Calculated properties

## Mg2CdTe3 (space group Cc)
ensemble Monte Carlo (on r2SCAN's valleys corrected by HSE06) results
fall of the electrons' velocity between the field of its maximum and twice that field: 36 %
maximum drift velocity of electrons: 1.43 10⁷ cm/s
field at which electrons reach 90% of their maximum velocity: 29 kV/cm
electron mobility along the field by Monte Carlo: 540 cm²/(V s)
field at the electrons' peak velocity: 37 kV/cm
mean energy of electrons at 100 kV/cm: 0.628 eV

## monoclinic Sn2MgNa2S6 (space group C2/m, #12)
ensemble Monte Carlo (on r2SCAN's valleys corrected by HSE06) results
fall of the electrons' velocity between the field of its maximum and twice that field: 11 %
maximum drift velocity of electrons: 0.813 10⁷ cm/s
field at which electrons reach 90% of their maximum velocity: 320 kV/cm
electron mobility along the field by Monte Carlo: 44 cm²/(V s)
mean energy of electrons at 100 kV/cm: 0.047 eV
mean velocity of electrons over their first 50 nm at 100 kV/cm: 0.36 10⁷ cm/s

## monoclinic Cu2SiSe3 (space group Cc, #9)
ensemble Monte Carlo (on r2SCAN's valleys corrected by HSE06) results
fall of the electrons' velocity between the field of its maximum and twice that field: 27 %
maximum drift velocity of electrons: 1.54 10⁷ cm/s
field at which electrons reach 90% of their maximum velocity: 7.9 kV/cm
electron mobility along the field by Monte Carlo: 2600 cm²/(V s)
mean energy of electrons at 20 kV/cm: 0.230 eV
mean velocity of electrons over their first 50 nm at 20 kV/cm: 1.68 10⁷ cm/s

## tetragonal ordered Cd0.2Zn0.8Se (space group I-4m2, #119)
ensemble Monte Carlo (on r2SCAN's valleys corrected by HSE06) results
fall of the electrons' velocity between the field of its maximum and twice that field: 31 %
maximum drift velocity of electrons: 1.81 10⁷ cm/s
field at which electrons reach 90% of their maximum velocity: 22 kV/cm
electron mobility along the field by Monte Carlo: 870 cm²/(V s)
field at the electrons' peak velocity: 28 kV/cm
mean energy of electrons at 100 kV/cm: 1.210 eV

## monoclinic Be2Ge2AsP3 (space group C2, #5)
ensemble Monte Carlo (on r2SCAN's valleys corrected by HSE06) results
fall of the electrons' velocity between the field of its maximum and twice that field: 9 %
maximum drift velocity of electrons: 1.091 10⁷ cm/s
field at which electrons reach 90% of their maximum velocity: 37 kV/cm
electron mobility along the field by Monte Carlo: 660 cm²/(V s)
mean energy of electrons at 100 kV/cm: 0.219 eV
mean velocity of electrons over their first 50 nm at 100 kV/cm: 1.31 10⁷ cm/s

## tetragonal SnIn2ZnP4 (space group I-42m, #121)
ensemble Monte Carlo (on r2SCAN's valleys corrected by HSE06) results
fall of the electrons' velocity between the field of its maximum and twice that field: 23 %
maximum drift velocity of electrons: 2.07 10⁷ cm/s
field at which electrons reach 90% of their maximum velocity: 7.5 kV/cm
electron mobility along the field by Monte Carlo: 4300 cm²/(V s)
field at the electrons' peak velocity: 11 kV/cm
mean energy of electrons at 100 kV/cm: 0.588 eV

## GaSiTe3 (space group P-31m)
ensemble Monte Carlo (on r2SCAN's valleys corrected by HSE06) results
remark: with couplings borrowed from higher states
fall of the electrons' velocity between the field of its maximum and twice that field: 12 %
maximum drift velocity of electrons: 0.564 10⁷ cm/s
field at which electrons reach 90% of their maximum velocity: 38 kV/cm
electron mobility along the field by Monte Carlo: 170 cm²/(V s)
mean energy of electrons at 100 kV/cm: 0.300 eV
mean velocity of electrons over their first 50 nm at 100 kV/cm: 0.88 10⁷ cm/s

## orthorhombic ZnLaCsTe3 (space group Cmcm, #63)
ensemble Monte Carlo (on r2SCAN's valleys corrected by HSE06) results
remark: with couplings borrowed from higher states
fall of the electrons' velocity between the field of its maximum and twice that field: 22 %
maximum drift velocity of electrons: 0.64 10⁷ cm/s
field at which electrons reach 90% of their maximum velocity: 81 kV/cm
electron mobility along the field by Monte Carlo: 75 cm²/(V s)
field at the electrons' peak velocity: 110 kV/cm
mean energy of electrons at 100 kV/cm: 0.181 eV

## famatinite-type In0.25Ga0.75P (space group I-42m, #121)
ensemble Monte Carlo (on r2SCAN's valleys corrected by HSE06) results
fall of the electrons' velocity between the field of its maximum and twice that field: 8 %
maximum drift velocity of electrons: 0.94 10⁷ cm/s
field at which electrons reach 90% of their maximum velocity: 48 kV/cm
electron mobility along the field by Monte Carlo: 750 cm²/(V s)
mean energy of electrons at 100 kV/cm: 0.209 eV
mean velocity of electrons over their first 50 nm at 100 kV/cm: 1.15 10⁷ cm/s

## monoclinic Zn2MgTe3 (space group Cc, #9)
ensemble Monte Carlo (on r2SCAN's valleys corrected by HSE06) results
fall of the electrons' velocity between the field of its maximum and twice that field: 24 %
maximum drift velocity of electrons: 1.36 10⁷ cm/s
field at which electrons reach 90% of their maximum velocity: 17 kV/cm
electron mobility along the field by Monte Carlo: 860 cm²/(V s)
field at the electrons' peak velocity: 22 kV/cm
mean energy of electrons at 100 kV/cm: 0.583 eV

## tetragonal CdKAs (space group P4/nmm, #129)
ensemble Monte Carlo (on r2SCAN's valleys corrected by HSE06) results
fall of the electrons' velocity between the field of its maximum and twice that field: 26 %
maximum drift velocity of electrons: 1.35 10⁷ cm/s
field at which electrons reach 90% of their maximum velocity: 14 kV/cm
electron mobility along the field by Monte Carlo: 910 cm²/(V s)
field at the electrons' peak velocity: 19 kV/cm
mean velocity of electrons over their first 50 nm at 100 kV/cm: 3.65 10⁷ cm/s

## Ba2ZnAs2 (space group Ibam)
ensemble Monte Carlo (on r2SCAN's valleys corrected by HSE06) results
fall of the electrons' velocity between the field of its maximum and twice that field: 23 %
maximum drift velocity of electrons: 0.46 10⁷ cm/s
field at which electrons reach 90% of their maximum velocity: 100 kV/cm
electron mobility along the field by Monte Carlo: 48 cm²/(V s)
field at the electrons' peak velocity: 150 kV/cm
mean energy of electrons at 100 kV/cm: 0.106 eV

## rhombohedral GaSiTe (space group R-3m, #166)
ensemble Monte Carlo (on r2SCAN's valleys corrected by HSE06) results
remark: with couplings borrowed from higher states
fall of the electrons' velocity between the field of its maximum and twice that field: 6 %
maximum drift velocity of electrons: 0.63 10⁷ cm/s
field at which electrons reach 90% of their maximum velocity: 30 kV/cm
electron mobility along the field by Monte Carlo: 360 cm²/(V s)
mean energy of electrons at 20 kV/cm: 0.061 eV
mean velocity of electrons over their first 50 nm at 20 kV/cm: 0.46 10⁷ cm/s

## tetragonal BiPbO2I (space group I4mm, #107)
ensemble Monte Carlo (on r2SCAN's valleys corrected by HSE06) results
fall of the electrons' velocity between the field of its maximum and twice that field: 27 %
maximum drift velocity of electrons: 1.38 10⁷ cm/s
field at which electrons reach 90% of their maximum velocity: 190 kV/cm
electron mobility along the field by Monte Carlo: 100 cm²/(V s)
field at the electrons' peak velocity: 260 kV/cm
mean energy of electrons at 100 kV/cm: 0.057 eV

## tetragonal ordered Ge0.5Si0.5S2 (space group I-4, #82)
ensemble Monte Carlo (on r2SCAN's valleys corrected by HSE06) results
fall of the electrons' velocity between the field of its maximum and twice that field: 13 %
maximum drift velocity of electrons: 0.88 10⁷ cm/s
field at which electrons reach 90% of their maximum velocity: 240 kV/cm
electron mobility along the field by Monte Carlo: 72 cm²/(V s)
mean energy of electrons at 100 kV/cm: 0.054 eV
mean velocity of electrons over their first 50 nm at 100 kV/cm: 0.499 10⁷ cm/s

## tetragonal ZnMgGe2As4 (space group I-4, #82)
ensemble Monte Carlo (on r2SCAN's valleys corrected by HSE06) results
fall of the electrons' velocity between the field of its maximum and twice that field: 0.00 %
maximum drift velocity of electrons: 1.14 10⁷ cm/s
field at which electrons reach 90% of their maximum velocity: 2.9 kV/cm
electron mobility along the field by Monte Carlo: 5900 cm²/(V s)
mean energy of electrons at 100 kV/cm: 0.511 eV
mean velocity of electrons over their first 50 nm at 100 kV/cm: 2.95 10⁷ cm/s

## tetragonal CdMgGe2P4 (space group I-4, #82)
ensemble Monte Carlo (on r2SCAN's valleys corrected by HSE06) results
fall of the electrons' velocity between the field of its maximum and twice that field: 7 %
maximum drift velocity of electrons: 0.686 10⁷ cm/s
field at which electrons reach 90% of their maximum velocity: 62 kV/cm
electron mobility along the field by Monte Carlo: 250 cm²/(V s)
mean energy of electrons at 100 kV/cm: 0.095 eV
mean velocity of electrons over their first 50 nm at 100 kV/cm: 0.69 10⁷ cm/s

## Ga2SbAs (space group I-42d)
ensemble Monte Carlo (on r2SCAN's valleys corrected by HSE06) results
fall of the electrons' velocity between the field of its maximum and twice that field: 28 %
maximum drift velocity of electrons: 1.68 10⁷ cm/s
field at which electrons reach 90% of their maximum velocity: 1.0 kV/cm
electron mobility along the field by Monte Carlo: 20000 cm²/(V s)
field at the electrons' peak velocity: 1.4 kV/cm
mean energy of electrons at 100 kV/cm: 0.752 eV

## tetragonal CdAs2 (space group I4122, #98)
ensemble Monte Carlo (on r2SCAN's valleys corrected by HSE06) results
fall of the electrons' velocity between the field of its maximum and twice that field: 28 %
maximum drift velocity of electrons: 0.83 10⁷ cm/s
field at which electrons reach 90% of their maximum velocity: 12 kV/cm
electron mobility along the field by Monte Carlo: 750 cm²/(V s)
field at the electrons' peak velocity: 16 kV/cm
mean velocity of electrons over their first 50 nm at 100 kV/cm: 2.62 10⁷ cm/s

## tetragonal Ga2CuLiS4 (space group I-4, #82)
ensemble Monte Carlo (on r2SCAN's valleys corrected by HSE06) results
fall of the electrons' velocity between the field of its maximum and twice that field: 28 %
maximum drift velocity of electrons: 1.51 10⁷ cm/s
field at which electrons reach 90% of their maximum velocity: 56 kV/cm
electron mobility along the field by Monte Carlo: 440 cm²/(V s)
field at the electrons' peak velocity: 81 kV/cm
mean energy of electrons at 100 kV/cm: 0.282 eV

## AgCdInS3 (space group Cm)
ensemble Monte Carlo (on r2SCAN's valleys corrected by HSE06) results
fall of the electrons' velocity between the field of its maximum and twice that field: 28 %
maximum drift velocity of electrons: 2.02 10⁷ cm/s
field at which electrons reach 90% of their maximum velocity: 32 kV/cm
electron mobility along the field by Monte Carlo: 800 cm²/(V s)
field at the electrons' peak velocity: 43 kV/cm
mean energy of electrons at 100 kV/cm: 0.981 eV

## tetragonal SnZnAg2S4 (space group I-42m, #121)
ensemble Monte Carlo (on r2SCAN's valleys corrected by HSE06) results
fall of the electrons' velocity between the field of its maximum and twice that field: 24 %
maximum drift velocity of electrons: 1.67 10⁷ cm/s
field at which electrons reach 90% of their maximum velocity: 30 kV/cm
electron mobility along the field by Monte Carlo: 780 cm²/(V s)
field at the electrons' peak velocity: 43 kV/cm
mean energy of electrons at 100 kV/cm: 0.518 eV

## tetragonal Sr4As2O (space group I4/mmm, #139)
ensemble Monte Carlo (on r2SCAN's valleys corrected by HSE06) results
fall of the electrons' velocity between the field of its maximum and twice that field: 32 %
maximum drift velocity of electrons: 1.24 10⁷ cm/s
field at which electrons reach 90% of their maximum velocity: 99 kV/cm
electron mobility along the field by Monte Carlo: 120 cm²/(V s)
field at the electrons' peak velocity: 130 kV/cm
mean energy of electrons at 20 kV/cm: 0.044 eV

## tetragonal ZnBeGe2As4 (space group I-4, #82)
ensemble Monte Carlo (on r2SCAN's valleys corrected by HSE06) results
fall of the electrons' velocity between the field of its maximum and twice that field: 8 %
maximum drift velocity of electrons: 0.867 10⁷ cm/s
field at which electrons reach 90% of their maximum velocity: 8.7 kV/cm
electron mobility along the field by Monte Carlo: 1500 cm²/(V s)
mean energy of electrons at 100 kV/cm: 0.299 eV
mean velocity of electrons over their first 50 nm at 100 kV/cm: 1.14 10⁷ cm/s

## tetragonal ordered Ga0.75Al0.25P (space group I-42m, #121)
ensemble Monte Carlo (on r2SCAN's valleys corrected by HSE06) results
fall of the electrons' velocity between the field of its maximum and twice that field: 13 %
maximum drift velocity of electrons: 1.02 10⁷ cm/s
field at which electrons reach 90% of their maximum velocity: 70 kV/cm
electron mobility along the field by Monte Carlo: 320 cm²/(V s)
mean energy of electrons at 100 kV/cm: 0.157 eV
mean velocity of electrons over their first 50 nm at 100 kV/cm: 1.06 10⁷ cm/s

## monoclinic Cu3PSe3S (space group Cm, #8)
ensemble Monte Carlo (on r2SCAN's valleys corrected by HSE06) results
fall of the electrons' velocity between the field of its maximum and twice that field: 5 %
maximum drift velocity of electrons: 0.63 10⁷ cm/s
field at which electrons reach 90% of their maximum velocity: 21 kV/cm
electron mobility along the field by Monte Carlo: 500 cm²/(V s)
mean energy of electrons at 20 kV/cm: 0.074 eV
mean velocity of electrons over their first 50 nm at 20 kV/cm: 0.55 10⁷ cm/s

## Cu2Al2TeS3 (space group C2)
ensemble Monte Carlo (on r2SCAN's valleys corrected by HSE06) results
fall of the electrons' velocity between the field of its maximum and twice that field: 16 %
maximum drift velocity of electrons: 1.467 10⁷ cm/s
field at which electrons reach 90% of their maximum velocity: 44 kV/cm
electron mobility along the field by Monte Carlo: 630 cm²/(V s)
mean energy of electrons at 100 kV/cm: 0.279 eV
mean velocity of electrons over their first 50 nm at 100 kV/cm: 1.78 10⁷ cm/s

## stannite-type InZn2CuSe4
ensemble Monte Carlo (on r2SCAN's valleys corrected by HSE06) results
fall of the electrons' velocity between the field of its maximum and twice that field: 32 %
maximum drift velocity of electrons: 1.78 10⁷ cm/s
field at which electrons reach 90% of their maximum velocity: 12 kV/cm
electron mobility along the field by Monte Carlo: 1600 cm²/(V s)
field at the electrons' peak velocity: 16 kV/cm
mean energy of electrons at 100 kV/cm: 0.904 eV

## rhombohedral InSbTe3 (space group R3m, #160)
ensemble Monte Carlo (on r2SCAN's valleys corrected by HSE06) results
fall of the electrons' velocity between the field of its maximum and twice that field: 12 %
maximum drift velocity of electrons: 0.446 10⁷ cm/s
field at which electrons reach 90% of their maximum velocity: 22 kV/cm
electron mobility along the field by Monte Carlo: 270 cm²/(V s)
mean velocity of electrons over their first 50 nm at 100 kV/cm: 0.57 10⁷ cm/s

## chalcopyrite CuBSe2 (space group I-42d, #122)
ensemble Monte Carlo (on r2SCAN's valleys corrected by HSE06) results
fall of the electrons' velocity between the field of its maximum and twice that field: 11 %
maximum drift velocity of electrons: 1.12 10⁷ cm/s
field at which electrons reach 90% of their maximum velocity: 21 kV/cm
electron mobility along the field by Monte Carlo: 890 cm²/(V s)
mean energy of electrons at 20 kV/cm: 0.078 eV
mean velocity of electrons over their first 50 nm at 20 kV/cm: 0.80 10⁷ cm/s

## tetragonal ordered Mg0.5Cd0.5Se (space group P-4m2, #115)
ensemble Monte Carlo (on r2SCAN's valleys corrected by HSE06) results
fall of the electrons' velocity between the field of its maximum and twice that field: 30 %
maximum drift velocity of electrons: 1.76 10⁷ cm/s
field at which electrons reach 90% of their maximum velocity: 41 kV/cm
electron mobility along the field by Monte Carlo: 460 cm²/(V s)
field at the electrons' peak velocity: 52 kV/cm
mean energy of electrons at 100 kV/cm: 1.037 eV

## tetragonal Zn2GeSe4 (space group I-42m, #121)
ensemble Monte Carlo (on r2SCAN's valleys corrected by HSE06) results
fall of the electrons' velocity between the field of its maximum and twice that field: 14 %
maximum drift velocity of electrons: 0.55 10⁷ cm/s
field at which electrons reach 90% of their maximum velocity: 20 kV/cm
electron mobility along the field by Monte Carlo: 340 cm²/(V s)
mean energy of electrons at 100 kV/cm: 0.157 eV
mean velocity of electrons over their first 50 nm at 100 kV/cm: 0.52 10⁷ cm/s